Calculated properties

compound & case & functional & remark & a$_{iso}$(¹¹B) [MHz] & ¹¹B anisotropic hyperfine constant b (A∥ = a + 2b) [MHz] \\
\hline
c-boron nitride & interstitial B, charge 0, spin 1/2, about C2v symmetry, nucleus: B with 3 N at 1.54 to 1.57 Å and 1 B at 1.55 Å, 2.33 Å from the atom with the most spin, mean of 2 alike & DFT-HSE06 & in a test radical the isotropic part was over 25% off the all-electron value & 94.9 & 16.0 \\